Computed values

PET-MAD-S 1.6 (machine-learned potential) predicts that Y<sub>2</sub>PdAu<sub>3</sub>Zn<sub>10</sub> (space group Cm, No. 8) has an ω<sub>max</sub>(Γ) of the simulation cell of 211.5 1/cm and a formation energy referenced to the Immm phases of YAu<sub>2</sub>Zn<sub>5</sub> and YPd<sub>2</sub>Zn<sub>5</sub> of 1.908 meV/atom.
PET-MAD-S 1.6 (machine-learned potential) gives Cs<sub>4</sub>Li<sub>4</sub>SeS<sub>3</sub> (space group Cm, No. 8) an ω<sub>max</sub>(Γ) of the simulation cell of 663.8 1/cm.